LaTe2 (space group I4/mmm) was studied in GGA-PBE, where its calculated density equals 5.85 g/cm3, its decomposition energy ΔEd (compound minus competing phases) equals 233 meV per atom, its cohesive energy equals 4.19 eV/atom and its total density of states (TDOS) at EF equals 0.77 per eV per atom. Experiment gives LaTe2 (Fe2As structure, P4/nmm) a density of 6.82 g/cm³.